- free-standing (011) slab of polar orthorhombic (Pca21) HfO$_2$ with 8 cation layers, polar axis ∥ c, 1 O removed and 1 NH put in instead at each surface of a 37 Å² cell: PBEsol on r2SCAN+rVV10 geometries (remark: not checked against measurements; it may have no barrier to the lower form; sensitive to the arrangement of H; only metastable) vacuum level step across the film (positive-polarization side minus negative-polarization side) -1.18 eV
- a free-standing (101) film of 8 cation layers cut from polar orthorhombic (Pca21) Hf0.5Zr0.5O2, polar axis c, Hf and Zr in alternate planes, with 1 H2O taken up on each face and 1 × (H⁺ taken off on the positive face and H⁺ added on the negative face) per 37 Å² cell: HSE06 on r2SCAN+rVV10 geometries (remark: not checked against measurements; sensitive to the arrangement of H) vacuum level step across the film (positive-polarization side minus negative-polarization side) -0.26 eV, IE shift vs. bare film (from bulk E$_v$, avg. of both faces) -0.23 eV